{"formula": "interstitial C near the interface of SiO2 on 4H-SiC(1-100)", "case": "0.6 Å into the amorphous SiO2 from interface 2, bonded to 1 O + 1 Si at charge +2, bonded to 3 Si at charge -2", "xc": "TASK", "remark": "one site in one model; shallow levels aren't counted", "favored charge state with the Fermi energy at the 4H-SiC VBM [e]": 1, "equilibrium defect charge with EF aligned to the bottom of the conduction band of 4H-SiC [e]": 0.00}